Relaxed structures from a DFT study of these cases:
- the reaction Ba(C2H5)* + F* + C2H6(g) → Ba(C2H5)2* + HF(g) at a top Ba atom (originally bonded to 7 F) on BaF2(111)
- the reaction Ba(C2H5)2* → Ba vacancy + Ba(C2H5)2(g) at a top Ba atom (originally bonded to 7 F) on BaF2(111)
- the reaction Ba* + 2 F* → Ba vacancy + BaF2(g) at a top Ba atom (originally bonded to 7 F) on BaF2(111)
- the reaction Ba* + 2 F* + 2 C2H6(g) → Ba vacancy + Ba(C2H5)2(g) + 2 HF(g) at a top Ba atom (originally bonded to 7 F) on BaF2(111)
- the etch reaction BaF2(s) + 2 C2H6(g) → Ba(C2H5)2(g) + 2 HF(g) of bulk BaF2 (Fm-3m)
- a top Ba atom (originally bonded to 7 F) carrying 1 C2H5 (the surface has 1 F fewer) on BaF2(111)
- a top Ba atom (originally bonded to 7 F) carrying 2 C2H5 (the surface has 2 F fewer) on BaF2(111)

They can include metastable forms and reference structures, such as a clean host or a free molecule. Learned potentials proposed many of the starting structures, and made any amorphous part.

A slab (27 Ba, 4 C, 52 F and 10 H atoms), relaxed in r2SCAN+rVV10 with the first 18 atoms held:
93
Lattice="13.0726 0 0 6.5363 11.3212 0 0 0 27.5" pbc="T T F"
F 0 -0.001 6
F 4.357 -0.001 6
F 8.715 -0.001 6
F 2.179 3.773 6
F 6.536 3.773 6.001
F 10.894 3.773 6.001
F 4.357 7.547 6.001
F 8.715 7.547 6.001
F 13.072 7.547 6
Ba 4.357 2.515 6.801
Ba 8.715 2.515 6.802
Ba 13.072 2.515 6.801
Ba 6.536 6.289 6.801
Ba 10.893 6.289 6.801
Ba 15.251 6.289 6.801
Ba 8.715 10.063 6.801
Ba 13.072 10.063 6.801
Ba 17.43 10.063 6.801
F 2.178 1.257 7.706
F 6.536 1.257 7.702
F 10.894 1.257 7.709
F 4.358 5.031 7.706
F 8.715 5.032 7.709
F 13.072 5.031 7.709
F 6.536 8.805 7.71
F 10.893 8.804 7.706
F 15.251 8.805 7.706
F 4.355 2.515 9.434
F 8.717 2.517 9.436
F 13.071 2.516 9.439
F 6.538 6.29 9.437
F 10.894 6.287 9.439
F 15.249 6.288 9.436
F 8.714 10.062 9.436
F 13.071 10.061 9.434
F 17.432 10.063 9.437
Ba 2.178 1.259 10.346
Ba 6.535 1.257 10.341
Ba 4.358 5.03 10.345
Ba 10.894 8.804 10.347
Ba 15.251 8.805 10.345
Ba 10.894 1.256 10.351
Ba 8.714 5.032 10.351
Ba 13.072 5.031 10.354
Ba 6.536 8.805 10.35
F 8.714 0.001 11.249
F 6.537 3.772 11.249
F 4.356 7.546 11.247
F 2.183 3.775 11.262
F 10.887 3.769 11.27
F 8.711 7.551 11.262
F 13.077 7.55 11.263
F 6.538 11.315 11.262
F 10.891 11.319 11.251
F 10.9 1.226 12.999
F 2.172 1.258 12.985
F 6.53 1.254 12.974
F 4.38 5.037 12.989
F 13.071 5.03 12.99
F 8.691 5.052 12.999
F 6.518 8.794 13.011
F 10.891 8.799 12.985
F 15.268 8.822 12.99
Ba 0.019 0.009 13.899
Ba 4.357 -0.001 13.888
Ba 8.701 0.006 13.889
Ba 2.186 3.776 13.901
Ba 6.535 3.759 13.889
Ba 10.892 3.772 13.902
Ba 17.418 7.54 13.886
Ba 8.733 7.558 13.899
Ba 13.079 7.552 13.902
F 4.356 2.502 14.674
F 8.715 2.515 14.669
F 13.076 2.518 14.678
F 10.898 6.29 14.679
F 15.241 6.283 14.665
F 8.719 10.065 14.672
F 13.06 10.068 14.675
C 6.539 6.286 15.545
C 17.429 10.067 15.545
H 7.51 5.844 15.859
H 6.643 7.348 15.853
H 18.402 9.633 15.858
H 17.526 11.13 15.854
H 5.343 4.589 16.319
H 4.461 6.083 16.288
H 16.229 8.363 16.299
H 15.359 9.865 16.31
C 5.467 5.673 16.464
C 16.363 9.443 16.464
H 5.642 5.8 17.54
H 16.555 9.544 17.54

A slab (27 Ba, 4 C, 52 F and 10 H atoms), relaxed in r2SCAN+rVV10 with the first 18 atoms held:
93
Lattice="13.0726 0 0 6.5363 11.3212 0 0 0 27.5" pbc="T T F"
F 0 -0.001 6
F 4.357 -0.001 6
F 8.715 -0.001 6
F 2.179 3.773 6
F 6.536 3.773 6.001
F 10.894 3.773 6.001
F 4.357 7.547 6.001
F 8.715 7.547 6.001
F 13.072 7.547 6
Ba 4.357 2.515 6.801
Ba 8.715 2.515 6.802
Ba 13.072 2.515 6.801
Ba 6.536 6.289 6.801
Ba 10.893 6.289 6.801
Ba 15.251 6.289 6.801
Ba 8.715 10.063 6.801
Ba 13.072 10.063 6.801
Ba 17.43 10.063 6.801
F 2.178 1.257 7.706
F 6.537 1.257 7.702
F 10.894 1.257 7.709
F 4.357 5.032 7.705
F 8.715 5.032 7.709
F 13.072 5.031 7.709
F 6.536 8.805 7.71
F 10.893 8.804 7.706
F 15.251 8.805 7.706
F 4.356 2.515 9.433
F 8.716 2.517 9.437
F 13.071 2.517 9.439
F 6.538 6.29 9.437
F 10.895 6.287 9.439
F 15.248 6.288 9.437
F 8.714 10.062 9.437
F 13.073 10.06 9.434
F 17.431 10.064 9.438
Ba 2.18 1.26 10.345
Ba 6.538 1.257 10.341
Ba 4.358 5.031 10.346
Ba 10.894 8.804 10.347
Ba 15.249 8.806 10.345
Ba 10.896 1.255 10.35
Ba 8.714 5.032 10.351
Ba 13.072 5.031 10.353
Ba 6.536 8.805 10.351
F 8.714 0.002 11.25
F 6.538 3.772 11.249
F 4.357 7.544 11.248
F 2.185 3.775 11.262
F 10.887 3.769 11.269
F 13.076 7.55 11.263
F 8.712 7.551 11.261
F 6.538 11.316 11.262
F 10.891 11.32 11.252
F 10.901 1.227 13
F 2.173 1.26 12.986
F 6.53 1.254 12.976
F 4.382 5.035 12.989
F 13.071 5.029 12.99
F 8.69 5.054 12.999
F 6.518 8.795 13.008
F 10.892 8.799 12.984
F 15.267 8.822 12.991
Ba 0.018 0.011 13.898
Ba 4.358 0.001 13.89
Ba 8.701 0.005 13.89
Ba 2.186 3.777 13.903
Ba 6.535 3.759 13.89
Ba 10.893 3.773 13.902
Ba 17.42 7.54 13.888
Ba 8.734 7.559 13.898
Ba 13.079 7.553 13.901
F 4.354 2.502 14.679
F 8.716 2.517 14.672
F 13.075 2.517 14.682
F 10.898 6.29 14.68
F 15.243 6.282 14.667
F 8.721 10.066 14.672
F 13.059 10.069 14.679
C 6.545 6.283 15.539
C 17.431 10.065 15.541
H 7.508 5.806 15.824
H 18.398 9.603 15.833
H 6.685 7.334 15.871
H 17.554 11.12 15.868
H 16.165 8.384 16.249
H 5.268 4.617 16.262
H 4.488 6.166 16.345
H 15.375 9.927 16.35
C 5.469 5.681 16.46
C 16.36 9.448 16.459
H 5.687 5.738 17.535
H 16.58 9.491 17.533

A slab (27 Ba, 4 C, 52 F and 10 H atoms), relaxed in r2SCAN+rVV10 with the first 18 atoms held:
93
Lattice="13.0726 0 0 6.5363 11.3212 0 0 0 27.5" pbc="T T F"
F 0 -0.001 6
F 4.357 -0.001 6
F 8.715 -0.001 6
F 2.179 3.773 6
F 6.536 3.773 6.001
F 10.894 3.773 6.001
F 4.357 7.547 6.001
F 8.715 7.547 6.001
F 13.072 7.547 6
Ba 4.357 2.515 6.801
Ba 8.715 2.515 6.802
Ba 13.072 2.515 6.801
Ba 6.536 6.289 6.801
Ba 10.893 6.289 6.801
Ba 15.251 6.289 6.801
Ba 8.715 10.063 6.801
Ba 13.072 10.063 6.801
Ba 17.43 10.063 6.801
F 2.178 1.257 7.705
F 6.536 1.257 7.702
F 10.894 1.257 7.709
F 4.357 5.032 7.706
F 8.715 5.032 7.709
F 13.072 5.031 7.708
F 6.536 8.804 7.709
F 10.893 8.804 7.705
F 15.252 8.805 7.706
F 4.356 2.516 9.433
F 8.716 2.517 9.436
F 13.071 2.517 9.438
F 6.538 6.289 9.437
F 10.894 6.287 9.438
F 15.249 6.289 9.437
F 8.714 10.062 9.436
F 13.073 10.06 9.433
F 17.431 10.063 9.437
Ba 2.18 1.259 10.347
Ba 6.536 1.257 10.34
Ba 10.895 1.256 10.35
Ba 4.358 5.032 10.345
Ba 6.536 8.804 10.35
Ba 10.894 8.805 10.345
Ba 15.251 8.805 10.345
Ba 8.714 5.031 10.351
Ba 13.072 5.03 10.352
F 8.713 0.002 11.248
F 2.185 3.777 11.261
F 6.536 3.772 11.25
F 10.887 3.769 11.27
F 4.357 7.543 11.252
F 8.713 7.551 11.259
F 13.077 7.55 11.259
F 6.536 11.315 11.258
F 10.892 11.318 11.251
F 10.896 1.231 12.997
F 2.183 1.263 12.982
F 6.528 1.252 12.975
F 4.382 5.045 12.993
F 13.07 5.029 12.988
F 8.691 5.052 12.999
F 6.515 8.787 13.007
F 10.893 8.8 12.983
F 15.275 8.823 12.992
Ba 0.01 0.005 13.895
Ba 4.356 -0.001 13.89
Ba 8.7 0.007 13.888
Ba 2.185 3.776 13.901
Ba 6.533 3.759 13.89
Ba 10.892 3.766 13.907
Ba 4.349 7.532 13.893
Ba 13.076 7.548 13.894
Ba 8.734 7.557 13.895
F 4.354 2.503 14.68
F 8.706 2.522 14.669
F 13.083 2.522 14.678
F 10.899 6.288 14.678
F 15.242 6.292 14.669
F 8.719 10.064 14.675
F 13.068 10.062 14.679
C 6.556 6.28 15.541
C 17.418 10.058 15.54
H 7.511 5.774 15.801
H 16.53 9.452 15.824
H 6.726 7.319 15.894
H 18.265 9.417 15.867
H 5.202 4.654 16.213
H 11.789 0.588 16.344
H 10.058 0.663 16.267
H 4.522 6.242 16.404
C 5.473 5.692 16.463
C 17.425 11.289 16.463
H 5.722 5.678 17.531
H 17.37 11.071 17.538

A molecule (1 Ba, 4 C and 10 H atoms), relaxed in r2SCAN+rVV10:
15
pbc="F F F"
Ba 0.77 0.181 -1.256
C -0.686 -1.846 -0.531
C 0.605 -2.501 -0.049
H -1.375 -1.71 0.309
H -1.184 -2.479 -1.273
H 1.092 -1.91 0.746
H 1.355 -2.6 -0.86
H 0.523 -3.515 0.364
C 0.556 1.819 0.749
C -0.553 2.511 -0.038
H 0.158 1.425 1.69
H 1.354 2.529 0.994
H -1.395 1.828 -0.247
H -1.015 3.393 0.425
H -0.203 2.876 -1.024

A molecule (1 Ba, 4 C and 10 H atoms), relaxed in r2SCAN+rVV10:
15
pbc="F F F"
Ba 0.76 0.006 -1.3
C -0.13 -2.04 0.031
C 1.248 -2.114 0.683
H -0.897 -1.866 0.793
H -0.368 -2.984 -0.471
H 1.486 -1.193 1.243
H 2.058 -2.238 -0.063
H 1.415 -2.93 1.398
C 0.019 2.027 0.155
C -1.209 2.123 -0.745
H -0.286 1.835 1.188
H 0.578 2.97 0.141
H -1.815 1.2 -0.712
H -0.939 2.273 -1.809
H -1.919 2.932 -0.531
